{"formula": "SnAuAg2", "sg": "P3m1", "case": "+0.5% biaxial strain in the (0001) plane", "xc": "PBEsol", "mean atomic volume [Å^3/atom]": 19}
{"formula": "MoRhV2O8", "sg": "C2/m", "xc": "PBE+U", "mean atomic volume [Å^3/atom]": 12}